DFT results

Ca2Ni3ZnSi4 (No. 115), neutral Si vacancy (site 3 of 3), 30-atom cell, chemical potentials of the pure elements | DFT-HSE06 (remark: doubtful: it includes the strain energy of another functional's geometry) | formation energy 1.52 eV
Ga2Al2AsSb3 (Pmm2), neutral Al vacancy, 32-atom cell, from the pure elements | DFT-HSE06 (remark: doubtful: it includes the strain energy of another functional's geometry) | formation energy 3.55 eV
Hf3Ti2Se10 (No. 164), neutral Se vacancy (site 1 of 5), 45-atom cell, chemical potentials of the pure elements | rVV10 | formation energy 3.40 eV
InSnSe3 (No. 2), neutral Se antisite on the In site, 30-atom cell, chemical potentials of the pure elements | DFT-PBEsol | formation energy 1.85 eV
IrPt2Ni3Al6 (P4mm), neutral Ni vacancy (next to 8 Al, 1 Ir and 5 Ni), 48-atom cell, from the pure elements | SevenNet-l3i5 (machine-learned potential) | formation energy 0.92 eV
ZrMoS2Te2 (P3m1), neutral S vacancy (next to 3 Zr), 24-atom cell, from the pure elements | r2SCAN-L (remark: doubtful: it includes the strain energy of another functional's geometry) | formation energy 3.20 eV
ScTiSnN (No. 164), neutral Sn antisite on the Ti site, 32-atom cell, chemical potentials of the pure elements | r2SCAN+SOC (remark: doubtful: it includes the strain energy of another functional's geometry) | formation energy 5.00 eV
Zn6S2SeTe3 (No. 8), neutral Te vacancy (site 3 of 3), 36-atom cell, chemical potentials of the pure elements | r2SCAN+D3(BJ)+SOC (remark: doubtful: it includes the strain energy of another functional's geometry) | formation energy 3.18 eV